First-principles data

HSE06 on r2SCAN geometries gives an O atom (bonded to 1 In and 3 Zn; 2.92 Å from the defect) at an O vacancy (charge 0; the missing O was bonded to 2 Ga and 1 Zn; nearest metals Ga at 1.6 Å, Zn at 1.6 Å, Ga at 1.7 Å, Zn at 3.1 Å and In at 3.3 Å) in InGaZnO4 in the amorphous phase (remark: such values missed their lab check; a learned potential made the glass) a ¹⁷O quadrupole coupling constant (C_Q) of -2.03 MHz.